Simulation summary

formula & system & method & remark & result \\
\hline
non-crystalline Ga-Zn oxide of metal composition Ga:Zn = 1:2 & Zn atom (neighbours O at 1.90, 1.90, 1.98 and 2.28 Å; nearest metal Ga at 2.92 Å; 2.72 Å from the defect) at interstitial H (charge +1; as a hydroxyl; nearest metals Ga at 2.4 Å, Zn at 2.5 Å, Zn at 2.5 Å, Zn at 2.7 Å and Zn at 2.7 Å) & LAK on r2SCAN geometries & such values missed their lab check; a learned potential made the glass; includes a lasting rearrangement of the glass & C_Q(⁶⁷Zn) 39.9 MHz; quadrupole asymmetry parameter η 0.49 \\
amorphous multicomponent oxide with In, Ga and Zn cations in a mole ratio of 1:3:6 & Zn atom (bonded to 4 O; 2.55 Å from the defect) at interstitial H (charge +1; as a hydroxyl; nearest metals Ga at 2.5 Å, Zn at 2.6 Å, In at 3.0 Å, Zn at 3.0 Å and Zn at 3.1 Å) & HSE06 on r2SCAN geometries & such values missed their lab check; a learned potential made the glass; the sign means little, as η is near 1 & C_Q(⁶⁷Zn) -19.9 MHz \\
non-crystalline Ga-Zn oxide of metal composition Ga:Zn = 1:5 & Zn atom (neighbours O at 1.90, 1.92, 2.00 and 2.19 Å; nearest metal Ga at 3.06 Å; 2.63 Å from the defect) at interstitial H (charge +1; as a hydroxyl; nearest metals Zn at 2.4 Å, Ga at 2.5 Å, Zn at 2.6 Å, Ga at 2.6 Å and Zn at 2.8 Å) & HSE06 on r2SCAN geometries & such values missed their lab check; a learned potential made the glass & C_Q(⁶⁷Zn) 27.2 MHz; quadrupole asymmetry parameter η 0.69 \\
amorphous multicomponent oxide with In, Ga and Zn cations in a mole ratio of 2:1:3 & Zn atom (bonded to 4 O; to 5 O without the defect; 2.99 Å from the defect) at an O vacancy holding one H (charge +1; as H on metal; the missing O was bonded to 2 In and 2 Zn; nearest metals Zn at 2.0 Å, In at 2.3 Å, In at 2.3 Å, Zn at 3.0 Å and Zn at 3.1 Å) & r²SCAN & such values missed their lab check; a learned potential made the glass & C_Q(⁶⁷Zn) -16.4 MHz; quadrupole asymmetry parameter η 0.52 \\
non-crystalline In-Zn oxide of metal composition In:Zn = 1:2 & Zn atom (bonded to 4 O; 3.93 Å from the defect) at an O vacancy with one H 2.9 Å away (charge -1; as H on metal; the missing O was bonded to 1 In and 3 Zn; the metals nearest to the vacant site are Zn at 1.5 Å, Zn at 1.6 Å, Zn at 1.9 Å, In at 2.7 Å and In at 2.9 Å) & LAK on r2SCAN geometries & such values missed their lab check; a learned potential made the glass; metals trap two of the electrons, and in HSE06 such forms are almost never as stable as charge +1 & C_Q(⁶⁷Zn) 29.8 MHz \\
non-crystalline In-Zn oxide of metal composition In:Zn = 1:3 & Zn atom (bonded to 4 O; 2.76 Å from the defect) at an O vacancy holding one H (charge -1; as H on metal; the missing O was bonded to 2 In and 2 Zn; nearest metals Zn at 1.9 Å, In at 1.9 Å, Zn at 2.1 Å, In at 2.4 Å and Zn at 2.7 Å) & LAK on r2SCAN geometries & such values missed their lab check; a learned potential made the glass; it may ionize in a larger cell; metals trap two of the electrons, and in HSE06 such forms are almost never as stable as charge +1 & C_Q(⁶⁷Zn) 7.4 MHz \\
amorphous Ga-Zn oxide (Ga:Zn = 1:1) & Zn atom (bonded to 5 O; 3.90 Å from the defect) at interstitial H (charge -1; as H on metal; nearest metals Zn at 1.7 Å, Zn at 1.8 Å, Ga at 3.0 Å, Ga at 3.1 Å and Ga at 3.1 Å) & r²SCAN & such values missed their lab check; a learned potential made the glass; usually not the lowest form at this charge; the sign means little, as η is near 1 & C_Q(⁶⁷Zn) 19.4 MHz; quadrupole asymmetry parameter η 1 \\